DFT (r2SCAN) predicts that GaAlInB$_{2}$N$_{5}$ (No. 8) has a calculated band gap of 2.32 eV.

GW (G0W0 from r2SCAN) gives Cs$_{2}$SbF$_{5}$ (No. 63) a calculated band gap of 7.75 eV.